At the r²SCAN with HSE06's shift level, Sb<sub>40</sub>Te<sub>28</sub>S<sub>32</sub> glass (remark: a learned potential made the glass; this method failed a lab check: Tauc gap, between like materials) shows a calculated E<sub>g</sub> (Tauc) of 0.978 eV.
At the r²SCAN with HSE06's shift level, (TiO<sub>2</sub>)<sub>0.74</sub>(PbO)<sub>0.26</sub> glass (remark: a learned potential made the glass) shows a calculated E<sub>g</sub> (Tauc) of 3.56 eV and an optical constant n at 633 nm of 2.440.